DFT results

Task: estimate the GGA-PBEsol result for Zr₂CuSb₃ (P-4m2, tetragonal).
Answer: incompressibility 104 GPa